Simulation summary

## amorphous In-Zn oxide (In:Zn = 1:2), O atom (bonded to 1 In and 3 Zn; 2.73 Å from the defect) at an O vacancy holding two H (charge +2; as one H on metal and a hydroxyl; the missing O was bonded to 1 In and 3 Zn; nearest metals Zn at 1.7 Å, In at 1.9 Å, Zn at 2.2 Å, Zn at 2.7 Å and In at 3.3 Å)
LAK on r²SCAN geometries results
remark: such values missed their lab check; a learned potential made the glass
electric quadrupole coupling constant C_Q of the O-17 nucleus: -3.46 MHz

## Ni2Si (Pnma), Ar trapped at a vacancy of Si, Ar next to 10 Ni and 2 Si
r²SCAN results
minimum Ar-Ni distance: 2.43 angstrom
minimum Ar-Si distance: 3.10 angstrom
d(Ar–V_Si) with the vacancy at the nearest ideal Si site: 0.07 angstrom

## short-circuited MIM structure (insulator: wurtzite Al0.67Sc0.33N(0001), electrodes: VN(001)), 8-cation-layer film, minority cations ordered in zigzag chains, NaCl-type VN electrodes strained to the film's lattice, monodomain, sharp interfaces
LDA on r²SCAN+rVV10 geometries results
remark: not checked against measurements; sensitive to spin
through-thickness electric field in the film (positive along P, negative against it): -3.9 MV/cm

## hydroxyl-covered monoclinic ZrO2(-111) with a bridging OH density of 4.5 × 10¹⁴ cm⁻², surface Zr atom (bonded to 6 O, and to N of the adsorbate; 1.4 Å below the adsorbate-free surface's top heavy atom; one of 2 alike) beside intact adsorbed Zr(NEtMe)4, areal coverage of 0.75 per square nanometer
HSE06 ΔSCF on r²SCAN+rVV10 geometries results
remark: its lab check passed, but had no case like this; its calibration, in a metal, may not carry over; a bond of the surface opens; less sure for a transition metal in a compound
Zr 3d5/2 core ionization energy (relative to the vacuum level of the surface with no adsorbate, calibrated using one experimental peak): 186.05 eV